Computed values

Compound & Space group & Method & Density [g/cm³] & Energy above competing phases [meV/atom] & Cohesive energy [eV/atom] \\
\hline
Rb2LiSbCl6 & Fm-3m & DFT-r2SCAN & 3.04 & 19 & 3.09 \\